r2SCAN+rVV10 with HSE06 band edges gives P63/mmc TaS2(0001) on P4bm Ba2TiSi2O8(100) (remark: this method failed a lab check: a barrier's change between two metals on one substrate) a Schottky barrier Φn of 2.18 eV and a Schottky barrier Φp of 3.68 eV.